Computed values

r²SCAN+rVV10 predicts that one HF molecule in GeO2 (amorphous) (at one cell's bottleneck, in a ring of 9 Ge and 9 O atoms, centred 2.43 Å from the nearest atom of the undisturbed glass, closest contact H to O 1.75 Å) (remark: not checked against measurements; a learned potential made the glass) has an ETS − E_gas for permeation (TS: highest point of the easiest path through the glass, gas: free-gas reference state) of -0.19 eV, an activation energy for diffusion, from the most stable site to the top of the easiest path through the glass of 0.50 eV and a ΔZPE (permeation barrier) of 0.07 eV.
PBE0-D3(BJ) on r²SCAN+rVV10 geometries predicts that one He atom in TiSi2O6 (amorphous) (at one cell's bottleneck, in a ring of 3 Ti, 3 Si and 6 O atoms, centred 2.26 Å from the nearest atom of the undisturbed glass, closest contact He to O 2.40 Å) (remark: not checked against measurements; a learned potential made the glass) has an ETS − E_gas for permeation (TS: highest point of the easiest path through the glass, gas: free-gas reference state) of 0.26 eV.